Computed values

linear response in r²SCAN gives L21 Ni2ZnGe (spin-orbit: if heavy) a λep of 0.61. hybrid DFT (HSE06) predicts that orthorhombic disilicon dinitride oxide (Si2ON2) (Pbcn) (temperature: 300) has a maximum directional lattice thermal conductivity κ_lat at T = 300 K (BTE with HSE06 force constants) of 79.27 W m-1 K-1, a directionally averaged lattice thermal conductivity κL of the isotopically pure crystal at 300 K from the HSE06 phonon BTE of 70.14 W m-1 K-1, a relative contribution of four-phonon processes to the scattering of heat-carrying modes at 300 K, from the Boltzmann transport equation with HSE06 of 7.0 %, a phonon mean free path at 50% cumulative lattice thermal conductivity at 300 K (BTE, HSE06) of 218.8 nm, a lattice thermal conductivity along the a axis at 300 K from the Boltzmann transport equation with HSE06 of 53.49 W m-1 K-1 and a lattice thermal conductivity κb at 300 K from HSE06 BTE calculations of 74.02 W m-1 K-1.